First-principles data

According to optB88-vdW//rev-vdW-DF2, CH3CH2I* → C2H5* + I* on Mo(110) precovered with 2.7 CH2CHCH2/nm² (1.12 nm² cell) (remark: not checked against measurements) has a reaction energy (each species adsorbed separately) of -1.97 eV.
According to optB88-vdW//rev-vdW-DF2, the step AlH(CH3)2* + CuCl* → AlH(CH3)2Cl* + Cu* on the η2-CuAl(001) surface terminated by Al/Cu (setting b < c < a) (remark: this method puts whole depositions too far uphill) has a reaction energy (each species adsorbed separately) of 0.10 eV.
According to optB88-vdW//rev-vdW-DF2, chlorine loss from adsorbed SiCl2OCH(CH3)2 (SiCl2OCH(CH3)2* → SiClOCH(CH3)2* + Cl*) on the Si/Ti-terminated C54-TiSi2(131) slab with bulk axes a < b < c (remark: not checked against measurements) has a reaction energy (each species adsorbed separately) of -0.83 eV.
According to r²SCAN+rVV10//rev-vdW-DF2, the reaction Al(CH2CHCH2)(C2H5)2* → Al(C2H5)2* + CH2CHCH2* on Al-terminated NiAl(100) (remark: this method puts whole depositions too far uphill) has a reaction energy (each species adsorbed separately) of -0.66 eV.
At the PBE0-D3(BJ) on r²SCAN+rVV10 geometries level, the reaction Al-O + CH3OH → Al-OCH3 + H-O of one molecule with one Al-O bond in amorphous LaAlO3 (mean over 3 typical bonds) (remark: the same calculation in r2SCAN+rVV10 missed its lab check on reaction energies; a learned potential made the glass; the search is unsure in glasses with a metal; many such bonds gave no path; at some sites the attacked bond doesn't fully break) shows a reaction energy (from the free gas and the empty glass, negative if favourable) of 1.98 eV.
According to r²SCAN+rVV10//rev-vdW-DF2, breakdown of CHCCCO already adsorbed on iridium (100) into CHCC* and CO* (remark: not checked against measurements) has a reaction energy (each species adsorbed separately) of -0.78 eV.
According to r²SCAN+rVV10, the reaction O-SnMe3* + H2O → O-SnMe2(OH)* + CH4 (co-reactant's ligand exchange; following O-H* + SnMe4 → O-SnMe3* + CH4; the grafted Sn is bonded to one O of the surface) on hydroxylated (110) face of rutile SnO2 with 4.7 terminal OH and 4.7 bridging OH per nm² (1.29 nm² cell) (remark: not checked against measurements; other bonds change too; sensitive to the slab's thickness) has a reaction energy (from the separated reactants to the separated products) of -1.05 eV, a reaction energy (from the separated reactants to the adsorbed products, before desorption) of -1.26 eV and a desorption energy of the gaseous product of 0.21 eV.
At the optB88-vdW//rev-vdW-DF2 level, *AlH2 + *NiCl2 → *AlH2Cl + *NiCl on Al-terminated Ni2Al3(10-11) (remark: this method puts whole depositions too far uphill) shows a reaction energy (each species adsorbed separately) of -0.20 eV.
According to optB88-vdW//rev-vdW-DF2, the decomposition of adsorbed Al(Me-amd)(CH3)2 to surface-bound Al(Me-amd)(CH3) and CH3 fragments over Al/Ru-terminated RuAl(110) (Me-amd: N,N'-dimethylacetamidinate) (remark: this method puts whole depositions too far uphill) has a reaction energy (each species adsorbed separately) of -0.23 eV.
At the HSE06-D3(BJ)//r²SCAN+rVV10 with a ωB97M-V cluster correction level, the etch step (*N)2(*NH)Si(OCH3) + HCl(g) → (*N)2(*NH)SiCl + CH3OH(g) (HCl replacing OCH3) on β-Si3N4(0001) (NH2: 6.0 nm⁻², NH: 6.0 nm⁻²) (1.50 nm² cell) (remark: not checked against measurements) shows a reaction energy (from the separated reactants to the separated products) of 0.06 eV, a reaction energy (from the separated reactants to the adsorbed products, before desorption) of -0.28 eV and a desorption energy of the gaseous product of 0.35 eV.
At the rev-vdW-DF2 level, the surface reaction CF4_ads → CF3_ads + F_ads on single-crystal Co(0001) (remark: not checked against measurements) shows a reaction energy (each species adsorbed separately) of -0.47 eV.
At the RPBE//r²SCAN+rVV10 level, the reaction AsHC(CH3)3* → AsH* + H* + CH2C(CH3)2(g) (β-hydride elimination; the group's β H atom goes to a surface Ga atom that is two bonds from its site) at a threefold atom at the trench's edge and the dimer atom that it bears (Ga-AsHC(CH3)3 and As-H) on otherwise clean GaAs(001)-β2(2×4) (2.55 nm² cell) (remark: not checked against measurements; the reference surface relaxed to a lower form) shows a reaction energy (to the separated products) of 1.29 eV, a reaction energy (to the adsorbed products, before desorption) of 1.44 eV and a desorption energy of the gaseous product of -0.14 eV.
According to r²SCAN+rVV10, the etch step (*GeH)(*Si)2Si(OH) + HBr(g) → (*Si)2SiBr(OH) + *GeH2 (HBr breaking the Si-Ge dimer bond) on Si0.5Ge0.5(100) with Si–Ge heterodimers capped by OH at Si and H at Ge, on alternate sides of the row (at a site where one Si atom starts bonded to O at 1.66, Si at 2.35, Si at 2.37, Ge at 2.47 Å, 1.22 nm² cell) (remark: not checked against measurements; one random arrangement of the alloy) has a reaction energy (from the separated reactants to the product) of -1.11 eV.
According to rev-vdW-DF2, the dissociation of SiBr2I2* into SiBrI2* and Br* on the Si-terminated HfSi(210) surface (lattice parameters b < c < a) (remark: not checked against measurements; an adsorbate has partly split) has a reaction energy (each species adsorbed separately) of -0.45 eV.
According to optB88-vdW//rev-vdW-DF2, the reaction CH* → C* + H* on Al-terminated D023-ZrAl3(110) (remark: not checked against measurements) has a reaction energy (each species adsorbed separately) of 0.62 eV.
According to HSE06-D3(BJ)//r²SCAN+rVV10, the ligand transfer F* + Ga(CH3)3 → CH3* + GaF(CH3)2, which hands CH3 to a top La atom (originally bonded to 9 F) on (0001) facet of LaF3 (1.33 nm² cell) (remark: not checked against measurements; the ligand ends on another atom) has a reaction energy (from the separated reactants to the separated products) of 1.60 eV and a desorption energy of the gaseous product of 1.05 eV.
According to rev-vdW-DF2 on r²SCAN+rVV10 geometries, the reaction Ge-O + CH3OH → Ge-OCH3 + H-O of one molecule with one Ge-O bond in amorphous GeO2 (mean over 3 typical bonds) (remark: the same calculation in r2SCAN+rVV10 missed its lab check on reaction energies; a learned potential made the glass; at some sites the attacked bond doesn't fully break) has a reaction energy (from the free gas and the empty glass, negative if favourable) of 0.45 eV.
At the HSE06-D3(BJ)//r²SCAN+rVV10 level, the ligand transfer F* + TiCl4 → Cl* + TiFCl3, which hands Cl to the added Al atom (originally bonded to 5 F; already with 2 Cl in place of as many F) on α-AlF3(01-12) with one added AlF3 unit (1.92 nm² cell) (remark: not checked against measurements; other bonds change too; the product has a lower form) shows a reaction energy (from the separated reactants to the separated products) of 0.84 eV and a desorption energy of the gaseous product of 2.05 eV.
At the PBE0-D3(BJ) on r²SCAN+rVV10 geometries level, the reaction Se-Se + HBr → Se-Br + H-Se of one molecule with one Se-Se bond in amorphous GeSe2 network (lowest found in a search over such bonds) (remark: the same calculation in r2SCAN+rVV10 missed its lab check on reaction energies; a learned potential made the glass) shows a reaction energy (from the free gas and the empty glass, negative if favourable) of -0.19 eV.
According to rev-vdW-DF2, CH3OH* → CH3O* + H* on Ru(0001) with 0.6 p-cymene molecules per nm² preadsorbed (1.59 nm² cell, cymene: p-cymene) (remark: not checked against measurements) has a reaction energy (each species adsorbed separately) of -0.63 eV.
According to optB88-vdW//rev-vdW-DF2, splitting of chemisorbed SiI2CH3 into adsorbed SiICH3 and an iodine adatom on Si-terminated Mo5Si3(110) (remark: not checked against measurements) has a reaction energy (each species adsorbed separately) of -1.14 eV.
At the RPBE//r²SCAN+rVV10 level, the reaction O-H* + O-ZnEt* → (O)2Zn* + C2H6 (later ligand exchange; following O-H* + ZnEt2 → O-ZnEt* + C2H6; the grafted Zn is bonded to two O and one OH of the surface) on hydroxylated monoclinic-phase HfO2(001) at 7.6 bridging OH per nm² (1.06 nm² cell) (remark: not checked against measurements) shows a reaction energy (to the separated products) of 0.76 eV and a reaction energy (to the separated products, at the best site found) of -0.11 eV.
According to r²SCAN+rVV10//rev-vdW-DF2, CH3CH2I* dissociation to C2H5* and I* on the Rh(111) surface with 1.9 preadsorbed EtCp ligands per nm² (1.57 nm² cell) (remark: not checked against measurements; the slab's lower magnetic state isn't used) has a reaction energy (each species adsorbed separately) of -1.38 eV.
According to RPBE//r²SCAN+rVV10, the reaction GaCl2* → GaCl* + Cl* (decomposition of an adsorbed fragment; the group's Cl moves to a surface Al atom that is three or more bonds from its site, and its Ga atom bonds to a surface N atom that is two bonds from its site) at two bonded surface atoms (Al-H and N-GaCl2) on otherwise clean AlN(10-10) (1.23 nm² cell) (remark: not checked against measurements; the initial surface has a lower form; the surface rearranged as it relaxed) has a reaction energy of -0.42 eV.